DFT results

[rev-vdW-DF2//r2SCAN+rVV10] α-cristobalite SiO2(101) with 4.9 single Si-OH groups per nm², reaction O-H* + Co(EtCp)2 → O-Co(EtCp)* + EtCpH (first ligand exchange), A = 1.63 nm² per surface cell (remark: not checked against measurements): reactant adsorption energy (negative if bound) = -0.80 eV, reaction energy ΔE, separated reactants → adsorbed products (before desorption) = -0.07 eV